First-principles data

When a Se-vacancy complex (Se(Si)–V(Si)) in Si (charge 0, spin 1, about C3v symmetry, nucleus: Si with 4 Si at 2.35 to 2.37 Å, 2.37 Å from the atom with the most spin, mean of 6 alike) is calculated with PBEsol on HSE06 geometries (remark: the ground state is unsure), the N↑ − N↓ in the atom's Voronoi cell is 0.048 electrons.